First-principles data

Crystal; Symmetry; Case; Method; Remark; Result
In6AlGaN8; Cm; -; PET-OMat-S (machine-learned potential); doubtful: the cell and its end members may not have kept one structure; ΔH_mix relative to In₃AlN₄ (C2/m) and In₃GaN₄ (C2/m) 0.692 meV/atom
YRuBi; F-43m; neutral Bi-on-Ru antisite, 24-atom cell; DFT (PBE); -; "average outward relaxation of the first-neighbor shell around the defect 0.273 angstrom; displacement d_max of the most displaced host atom 0.401 angstrom"